Within AM05, Sn<sub>4</sub>Pt (No. 68) (biaxially strained by +1.5% in the (001) plane, cell otherwise fixed) is found to have a DOS within ~0.2 eV of E<sub>F</sub> of 0.330 states/eV per atom, a strain-induced change in total energy of 4.712 meV per atom and a half-trace of the in-plane stress tensor (compression negative) of 2.220 GPa.

Sn<sub>2</sub>LaKO<sub>6</sub> (No. 123) was studied in vdW-DF (remark: doubtful), where its directionally averaged hole effective mass (harmonic mean) equals 2.232 m_0.